DFT results

At the DFT-PBEsol level, PdSeO4 (C2/c) (+2.4% uniaxial strain along [100]) shows a volume per atom of 15.8 Å^3/atom. According to DFT-PBEsol, Heusler HfCu2Al (Fm-3m) has a volume per atom of 14.4 Å^3/atom.